Computed values

Li4Y3BiSe8 (space group R-3m, No. 166)
functional: r2SCAN shifted to the HSE06 gap + spin-orbit coupling
refractive index at 589 nm (E ⊥ c): 3.05
RI at 589 nm (along c): 2.87

C8H8N8S2Zn (space group P-1, No. 2)
functional: r2SCAN+rVV10 shifted to the HSE06 gap
principal index of refraction at λ = 589 nm with vibration direction 44° from c: 1.71
principal index of refraction at λ = 589 nm with vibration direction 49° from c: 1.82
refractive index n at 41° from [100] (λ = 589 nm): 1.90

AsIO5 (space group Cc, No. 9)
functional: r2SCAN shifted to the HSE06 gap
refractive index n at 50° from [100] (λ = 589 nm): 1.99
nb(589 nm): 2.09
principal index of refraction at λ = 589 nm with vibration direction 24° from c: 2.17

BiCdCl (space group Cm)
functional: r2SCAN shifted to the HSE06 gap + spin-orbit coupling
nb(589 nm): 2.90
principal index of refraction at λ = 589 nm with vibration direction 60° from c: 2.91
refractive index n at 28° from [100] (λ = 589 nm): 3.49

Rb5Nb2S4Br9 (space group Immm)
functional: r2SCAN+rVV10 shifted to the HSE06 gap
a-axis refractive index at 589 nm: 2.04
nb(589 nm): 2.06
RI at 589 nm (along c): 2.17

Tl2Ca3Cl8 (space group C2/m, No. 12)
functional: r2SCAN+rVV10 shifted to the HSE06 gap
principal index of refraction at λ = 589 nm with vibration direction 7° from c: 1.76
nb(589 nm): 1.76
n(589 nm) nearly ⊥ bc: 1.78

SrZnPoO (space group P63mc, No. 186)
functional: r2SCAN shifted to the HSE06 gap + spin-orbit coupling
refractive index at 589 nm (E ⊥ c): 2.82
RI at 589 nm (along c): 2.54

KTl2TmF6 (space group P21/c)
functional: r2SCAN shifted to the HSE06 gap
nb(589 nm): 1.67
principal index of refraction at λ = 589 nm with vibration direction 24° from c: 1.68
refractive index n at 10° from [100] (λ = 589 nm): 1.69

Ca2MnCl6 (space group Pnnm)
functional: r2SCAN+U+rVV10 shifted to the HSE06 gap
a-axis refractive index at 589 nm: 1.72
nb(589 nm): 1.74
RI at 589 nm (along c): 1.74

Ta4Ni5Sn5 (space group I-4)
functional: r2SCAN shifted to the HSE06 gap
refractive index at 589 nm (E ⊥ c): 4.76
RI at 589 nm (along c): 5.35

Na2Mn2Cl3F3 (space group R32, No. 155)
functional: r2SCAN+U shifted to the HSE06 gap
refractive index at 589 nm (E ⊥ c): 1.65
RI at 589 nm (along c): 1.63

stannous sulfate (space group P-1, No. 2)
functional: r2SCAN+rVV10 shifted to the HSE06 gap
principal index of refraction at λ = 589 nm with vibration direction 35° from c: 1.91
refractive index n at 13° from [100] (λ = 589 nm): 1.92
589 nm refractive index along an indicatrix axis inclined at 38° to b: 1.98

KAg3Mn(CN)6 (space group P312, No. 149)
functional: r2SCAN shifted to the HSE06 gap
refractive index at 589 nm (E ⊥ c): 1.78
RI at 589 nm (along c): 1.89

rhombohedral lanthanum nickel manganite
functional: r2SCAN+U shifted to the HSE06 gap
refractive index at 589 nm (E ⊥ c): 2.55
RI at 589 nm (along c): 2.50

UHICl (space group R3m, No. 160)
functional: r2SCAN+rVV10 shifted to the HSE06 gap
refractive index at 589 nm (E ⊥ c): 2.49
RI at 589 nm (along c): 2.20

RbLu(SO4)2 (space group P2/c, No. 13)
functional: r2SCAN shifted to the HSE06 gap
principal index of refraction at λ = 589 nm with vibration direction 24° from c: 1.62
nb(589 nm): 1.65
refractive index n at 18° from [100] (λ = 589 nm): 1.66

Na2Bi(AsO4)(CO3) (space group P21/m, No. 11)
functional: r2SCAN shifted to the HSE06 gap
nb(589 nm): 1.74
refractive index n at 29° from [100] (λ = 589 nm): 1.77
principal index of refraction at λ = 589 nm with vibration direction 30° from c: 1.80

Ga(SO4)F (space group P-1)
functional: r2SCAN shifted to the HSE06 gap
principal index of refraction at λ = 589 nm with vibration direction 39° from c: 1.62
589 nm refractive index along an indicatrix axis inclined at 15° to b: 1.63
refractive index n at 34° from [100] (λ = 589 nm): 1.64

CaY2Se2S2 (space group P2/m)
functional: r2SCAN+rVV10 shifted to the HSE06 gap
index of refraction at 589 nm for light polarized perpendicular to the ab-plane: 2.44
nb(589 nm): 2.53
a-axis refractive index at 589 nm: 2.54

Li2CuSbS4 (space group I-42m, No. 121)
functional: r2SCAN shifted to the HSE06 gap
refractive index at 589 nm (E ⊥ c): 3.51
RI at 589 nm (along c): 2.74

CsAgMoCl6 (space group P312, No. 149)
functional: r2SCAN+U+rVV10 shifted to the HSE06 gap
refractive index at 589 nm (E ⊥ c): 1.89
RI at 589 nm (along c): 1.81

C12H12BiCl3N2 (space group P-1, No. 2)
functional: r2SCAN shifted to the HSE06 gap + spin-orbit coupling
principal index of refraction at λ = 589 nm with vibration direction 37° from c: 1.77
589 nm refractive index along an indicatrix axis inclined at 38° to b: 1.95
refractive index n at 57° from [100] (λ = 589 nm): 1.98

MgNi2O4 (space group I41/amd)
functional: r2SCAN+U shifted to the HSE06 gap
refractive index at 589 nm (E ⊥ c): 2.83
RI at 589 nm (along c): 2.78

C6H5Cl3KNO5Ru (space group P-1, No. 2)
functional: r2SCAN+rVV10 shifted to the HSE06 gap
refractive index n at 31° from [100] (λ = 589 nm): 1.76
refractive index (589 nm, nearly ⊥ ab plane): 1.86
589 nm refractive index along an indicatrix axis inclined at 47° to b: 2.25

RbBiO3 (space group R-3, No. 148)
functional: r2SCAN shifted to the HSE06 gap
refractive index at 589 nm (E ⊥ c): 2.09
RI at 589 nm (along c): 2.00

lead fluorosilicate (space group R-3m, No. 166)
functional: r2SCAN shifted to the HSE06 gap + spin-orbit coupling
refractive index at 589 nm (E ⊥ c): 1.63
RI at 589 nm (along c): 1.67

Er2MoO6 (space group C2/c, No. 15)
functional: r2SCAN shifted to the HSE06 gap
nb(589 nm): 2.14
principal index of refraction at λ = 589 nm with vibration direction 5° from c: 2.21
n(589 nm) nearly ⊥ bc: 2.26

MgRhOsO6 (space group P42nm, No. 102)
functional: r2SCAN shifted to the HSE06 gap
refractive index at 589 nm (E ⊥ c): 2.51
RI at 589 nm (along c): 2.50

TlAlS2 (space group C2/c, No. 15)
functional: r2SCAN+rVV10 shifted to the HSE06 gap
a-axis refractive index at 589 nm: 2.54
nb(589 nm): 2.54
index of refraction at 589 nm for light polarized perpendicular to the ab-plane: 2.60

C10H6Cd2Cl4CuN4O4 (space group C2/c, No. 15)
functional: r2SCAN+rVV10 shifted to the HSE06 gap
refractive index n at 11° from [100] (λ = 589 nm): 1.63
nb(589 nm): 1.78
principal index of refraction at λ = 589 nm with vibration direction 22° from c: 1.86

SrYCuTeSe2 (space group Cmcm, No. 63)
functional: r2SCAN+rVV10 shifted to the HSE06 gap
a-axis refractive index at 589 nm: 2.88
nb(589 nm): 2.79
RI at 589 nm (along c): 2.94

AgSb(SO4)2 (space group R-3, No. 148)
functional: r2SCAN shifted to the HSE06 gap
refractive index at 589 nm (E ⊥ c): 1.93
RI at 589 nm (along c): 1.96